With DFT-PBEsol, we obtain for the (100) surface of UPS in P4/nmm (9.3 Å film) a total magnetic moment per atom of 0.73 Bohr magnetons per atom.
Calculations on ScFe5 in P6/mmm with TASK yield a total magnetic moment per atom of 1.91 Bohr magnetons per atom.
Calculations on Li substituting for Al in delafossite AgAlO2 in R-3m (1 in 16) with DFT-PBEsol yield a ΔE<sub>sub</sub> of 5.27 eV.
With HISS, we obtain for a sheet of Hf3Ti2S10 in C2/m (2 layers) a computed E<sub>gap</sub> of 1.72 eV.
With DFT-PBEsol, we obtain for Br<sub>Te</sub> in OsSc<sub>6</sub>Te<sub>2</sub> in #189 (1 in 6) a ΔE<sub>sub</sub> of 0.93 eV.
With BEEF-vdW, we obtain for the (11-20) surface of AlB<sub>3</sub>N<sub>4</sub> in #160 (6.7 Å film) an electron affinity (EA) of 3.50 eV.
With HSEsol, we obtain for Sn substituting for Ge in Ni2Ge in P63/mmc (1 in 12) an electronic DOS in a window of about ±0.4 eV centered on the Fermi energy of 0.385 states/eV per atom.
With DFT-PBEsol, we obtain for Np<sub>2</sub>NSb in #166 a lattice parameter a of 3.333 angstrom, a unit-cell parameter c of 23.87 angstrom, a density of 13.23 g/cm^3, a mean nearest-neighbour distance of 2.589 angstrom and a shortest interatomic distance of 2.379 angstrom.